Calculations on BaCuTaS4 in P21/m, No. 11 with r2SCAN+rVV10 yield a hole mass (along b) of 0.59 m_e, a hole mass (at 4° from a) of 2.0 m_e and a hole mass (at 4° from the normal to the ab plane) of 4.1 m_e.